{"formula": "CuAm3GeS7", "sg": "P6_3", "xc": "r2SCAN meta-GGA", "net magnetization [Bohr magnetons per atom]": 1.50}